Task: estimate the HSE06 with r2SCAN's spin-orbit shift result for a vertical WSi$_{2}$N$_{4}$/SnSe$_{2}$ heterostructure of monolayers (remark: unreliable, as it has next to no gap).
Answer: calculated bandgap of the bottom layer 1.452 eV and calculated bandgap of the top layer 2.730 eV